Q: What does r2SCAN meta-GGA give for Fe₂NiB [Pnma]?
A: The modulus of rigidity (G) is 89 GPa and the Young's modulus E is 233 GPa.

Q: What does r²SCAN+rVV10 give for Ba₂CdTe₃ [Pnma]?
A: The theoretical E_g is 1.79 eV.

Q: What does AMSET (on r²SCAN's bands) give for Mg₃WN₄ [Pmn2₁]?
A: The μ_n in the cell is 5.5 cm²/Vs and the hole mobility (μ_h) of the cell's absorber is 9.1 cm²/Vs.

Q: What does r²SCAN+U give for BaNi2(AsO4)2 [R-3]?
A: The bulk modulus B_0 is 70 GPa.